Simulation summary

Calculations on a Zn atom (bonded to 4 O; 2.72 Å from the defect) at interstitial H (charge +1; as a hydroxyl; nearest metals In at 2.5 Å, In at 2.7 Å, In at 2.7 Å, Zn at 2.7 Å and Ga at 2.7 Å) in a-InGaZnO$_4$ obtained at a quenching rate of 3 K ps⁻¹ with DFT (r2SCAN) (remark: not checked against measurements; a learned potential made the glass; without the cell's charged background, about 0.2 eV higher per unit of positive charge; with the core hole its sign may differ) yield an initial-state ΔBE(Zn 1s) vs. the Zn mean in the defect-free film of 0.41 eV and an initial-state Zn 1s core-level binding energy shift relative to the same atom in the defect-free structure of 0.15 eV.
Calculations on an isolated [110] nanowire with a diameter of 1.47 nm, made of Al (space group No. 225) (30 atoms per period) with DFT (r2SCAN) yield a fractional coordination loss 1 − ⟨Z⟩/Z$_{bulk}$ of the ideal cut (neighbors within 3.38 Å) of 17 % and a fraction of undercoordinated atoms in the ideal bulk-cut structure of 53 %.
With B3LYP-D4/C-PCM with no outer waters, we obtain for aqueous [CoCl4(H2O)2]⁻ (octahedral, singlet) (remark: a closed shell was kept, though an open one is lower; a structure keeps a stray imaginary mode) a r(O–H) for the most positive H of 0.973 Å, a zero-point energy of 147.2 kJ mol⁻¹ and a coordination number of Co of 6.
With one-shot HSE06 on r²SCAN+rVV10 orbitals and geometries, we obtain for a free-standing (100) slab of antipolar orthorhombic (Pbca) HfO$_2$ with 6 cation layers (indexed with a = 10.0 Å, b = 5.2 Å, c = 5.0 Å, clean slab biaxially strained by -1.5%) (remark: not checked against measurements; the k-mesh can miss a band edge) a depth of the bulk conduction band minimum below the higher of the two surface vacuum levels of 2.77 eV and a bulk-referenced electron affinity (lower-vacuum-level side) of 2.42 eV.
Calculations on *Mo(HI)(NH)I$_3$ → *Mo(NH)I$_3$ + *HI on β-Mo$_2$N(001) (Mo/N-terminated) with RPBE//rev-vdW-DF2 (remark: the program warned about an electronic state; only an estimate, as no saddle converged) yield an E$_{TS}$ − E$_{IS}$, with the adsorbed reactant as initial state of 0.04 eV.
Calculations on interstitial Ta in 4H-SiC (space group P63mc) (4H polytype, charge 0, spin 1/2, about C3v symmetry, nucleus: Ta with 6 C at 2.19 to 2.36 Å and 6 Si at 2.25 to 2.48 Å, part of the defect and with the most spin) with hybrid DFT (HSE06) yield an atomic spin population (Voronoi partitioning) of 0.380 electrons, a s-orbital spin population in the atom's PAW sphere of 0.054 electrons, a N$_p$↑ − N$_p$↓ in the atom's PAW sphere of 0.001 electrons and an integrated d spin density inside the atomic PAW sphere of 0.357 electrons.
Calculations on CO2 adsorbed on Ru(10-15) precovered with 8.9 O per nm² (1.35 nm² cell) with r²SCAN+rVV10//rev-vdW-DF2 (remark: the same calculation in rev-vdW-DF2 missed its lab check on clean surfaces; the search may have missed a lower arrangement of the layer) yield an energy of adsorption (negative = exothermic) of -0.50 eV.
Calculations on polar orthorhombic (Pca21) Hf0.5Zr0.5O2 with La on 12.5% of the cation sites and W on 6.25% of the cation sites (stress-free, one quasi-random Hf13Zr13La4W2O64 cell) with r²SCAN+rVV10 yield an ECN of W of 5.2, a mean bond length at W sites of 1.907 Å, an ECN of O of 3.1 and a mean bond length at O sites of 2.123 Å.
Calculations on an In atom (bonded to 5 O; 3.39 Å from the defect) at an O vacancy holding one H (charge +1; as H on metal; the missing O was bonded to 2 In and 2 Ga; nearest metals In at 2.2 Å, Ga at 2.4 Å, Ga at 2.4 Å, In at 2.8 Å and Ga at 3.4 Å) in amorphous indium-gallium oxide (1:1 In:Ga) with HSE06 on r²SCAN geometries (remark: such values missed their lab check, which had only other elements; a learned potential made the glass) yield an indium-115 quadrupolar coupling C_Q of -178 MHz.
With rev-vdW-DF2, we obtain for Ti(NH3)CpCl2 adsorbed on N/Ti-terminated TiN(100) (remark: some starts fell apart, so it may be short-lived) a Ti–N bond length in the adsorbate of 2.32 Å.
Calculations on intact adsorbed Mg(EtCp)2 on α-cristobalite SiO2(101) with 4.9 single silanols per nm² (coverage 0.61 per nm²) with r²SCAN on r²SCAN+rVV10 geometries yield an adsorbate-induced VL shift vs. the surface before adsorption of 0.17 eV.
Calculations on acetylacetone (enol) adsorbed on Si(111), with one H on each top Si atom (adsorbed as the whole molecule, 0.87 per square nanometre) with RPA+rSE@PBEsol//r²SCAN+rVV10 (remark: not checked against measurements; at best metastable, as a reacted form is lower in r2SCAN+rVV10) yield an adsorption energy, defined as E(adsorbate/surface) − E(surface) − E(free adsorbate) of -0.35 eV.
Calculations on the SiCl$_2$SiCl$_3$* → SiCl$_3$* + SiCl$_2$* step on the Si-terminated IrSi(011) surface, indexed with b < a < c with r²SCAN+rVV10//rev-vdW-DF2 (remark: not checked against measurements) yield a reaction energy relative to isolated adsorbed species, without coadsorbate interactions of -1.53 eV.
Calculations on a (001)-oriented SrNbO$_3$/P4mm-PbTiO$_3$/SrNbO$_3$ heterostructure with SrO-terminated electrodes under short-circuit boundary conditions (17-cation-layer film, TiO$_2$ termination, SrNbO$_3$ (cubic perovskite) strained to the film lattice, abrupt monodomain model) with LDA on r²SCAN+rVV10 geometries (remark: the same calculation in r2SCAN+rVV10 missed its lab check; sensitive to the k-mesh; carriers spilled into the film in r2SCAN+rVV10, so barriers and fields reflect a pinned band edge, not the interface; includes any change in the interface's bonding) yield an n-type SBH difference between polarization states (away from minus toward the electrode) of 0.54 eV.
Calculations on the reaction N2H4* + I* → NH2NH* + HI* on Mo(111) with rev-vdW-DF2 (remark: this method missed its lab check) yield an activation energy relative to the separately adsorbed reactants of 2.39 eV.
With harmonic transition-state theory on RPBE//rev-vdW-DF2, we obtain for the reaction CH3N(CH2)CH3* + O* → CH3N(CH)CH3* + OH* on W(110) a 200 °C forward rate constant per site at unit coverages, log10(k/s⁻¹) of -0.8, a 300 °C forward rate constant per site at unit coverages, log10(k/s⁻¹) of 1.6, a 400 °C forward rate constant per site at unit coverages, log10(k/s⁻¹) of 3.3 and a log10 of the reverse rate coefficient in s⁻¹ per surface site at 300 °C, for unit coverages of the reacting species of 8.6.
Calculations on a Si atom (in SiH3; bonded to 3 H, and to Si and Ti of the surface) of reacted Si2H6 (split into 2 × SiH3 (on Si and Ti)) on bare C54-TiSi2(001) (coverage 0.64 per nm²) with RPBE ΔSCF on r²SCAN+rVV10 geometries (remark: its lab check passed, but had no case like this; the thin slab distorts; the surface is metastable, as it has a lower form; other products may be lower) yield a Si 2p3/2 BE (vs. E$_F$, one-point calibration to experiment) of 100.06 eV and a binding energy offset of the silicon 2p3/2 photoemission peak from the substrate's own peak of 0.98 eV.
Calculations on an O atom (bonded to 2 Ga and 1 Zn; 3.17 Å from the defect) at an O vacancy holding one H (charge +1; as H on metal; the missing O was bonded to 3 Ga; nearest metals Ga at 1.9 Å, Ga at 2.4 Å, Ga at 2.6 Å, Ga at 3.0 Å and Zn at 3.3 Å) in amorphous gallium-zinc oxide (2:1 Ga:Zn) with DFT (r2SCAN) (remark: not checked against measurements; a learned potential made the glass; includes a lasting rearrangement of the glass; without the cell's charged background, about 0.2 eV higher per unit of positive charge; with the core hole its sign may differ) yield an initial-state ΔBE(O 1s) vs. the O mean in the defect-free film of -0.07 eV and an initial-state O 1s core-level binding energy shift relative to the same atom in the defect-free structure of -0.38 eV.
Calculations on Si substituting for Hf at a (011)-oriented head-to-tail 90° domain wall in ferroelectric orthorhombic HfO$_2$ (Pca21) (b↔c twin, operation (a,c,b), charge state 0, defect at (0, 0, 0) in the nonpolar parent cell, one defect per 74 Å² of domain wall) with PBEsol on r²SCAN+rVV10 geometries (remark: not checked against measurements) yield an absolute domain-to-domain energy difference of the defect of 0.001 eV.
With transition-state theory on RPBE with r²SCAN+rVV10's prefactor, we obtain for a single W atom adsorbed on Cu(110) (remark: the same calculation in r2SCAN+rVV10 missed its lab check on barriers; the adatom is metastable, as it's lower once it enters or rearranges the surface; functionals disagree on its spin; the prefactor is assumed, and may be tenfold off; only a scale, as the barrier is under 3 kT) a surface-diffusion hop rate per path, lowest-barrier direction, 25 °C of 2.6e+11 s⁻¹, a surface-diffusion hop rate per path, lowest-barrier direction, 100 °C of 4.3e+11 s⁻¹, a surface-diffusion hop rate per path, lowest-barrier direction, 250 °C of 7.7e+11 s⁻¹ and a surface-diffusion hop rate per path, lowest-barrier direction, 400 °C of 1.1e+12 s⁻¹.
With DFT (PBEsol), we obtain for O solute at the CSL-matched Ir(111)‖Ti(0001) interface (1 solute per 1.02 nm², 16:13 surface unit cell match, twist angle 13.9°, Ti strain 2.7% and 2.7%) (remark: the same calculation in r2SCAN missed its lab check; an idealized interface, with no sites tried inside the Ti; the interface's composition is only metastable; a lower structure may exist; a lower, rearranged form isn't counted; the conductor would break within itself first) a change in Griffith work of interfacial separation per solute atom (Rice-Wang, negative if embrittling), solute on the titanium fracture surface of -1.38 eV.
With r²SCAN+rVV10, we obtain for the antipolar Pbca polymorph of HfO$_2$ co-substituted with lanthanum (6.25% of metal sites) and aluminum (6.25% of metal sites) and compensated by oxygen vacancies (3.12% of oxygen sites) (σ = 0, single SQS configuration, Hf$_{28}$La$_2$Al$_2$O$_{62}$) an average volume per cation of 33.22 Å³.
With r²SCAN+rVV10, we obtain for the band of the antisymmetric deformation of CH3 bonded to O (mixed with the antisymmetric deformation of CH3 bonded to C; 2 modes per cell) at the reacting site after the step O-H* + Hf(MeCp)2Me(OMe) → O-Hf(MeCp)2(OMe)* + CH4 on OH-terminated α-Al$_2$O$_3$(0001) with 15.3 bridging OH nm⁻² (in-plane cell area of 1.4 nm²) (remark: such values missed their lab check in r2SCAN+rVV10; the product may have lower forms) a lowest harmonic frequency in the band of 1479 cm-1 and a harmonic wavenumber of the highest mode in the band of 1489 cm-1.
Calculations on an O atom (bonded to 2 Ga and 1 Zn; 3.56 Å from the defect) at interstitial H (charge -1; as a hydroxyl; nearest metals Zn at 2.4 Å, Ga at 2.6 Å, Ga at 2.7 Å, Zn at 3.0 Å and Ga at 3.0 Å) in amorphous In-Ga-Zn-O (In:Ga:Zn = 1:1:2) with LAK on r²SCAN geometries (remark: such values missed their lab check; a learned potential made the glass; metals trap two of the electrons, and in HSE06 such forms are almost never as stable as charge +1) yield a ¹⁷O NMR quadrupolar coupling parameter C_Q of 5.12 MHz.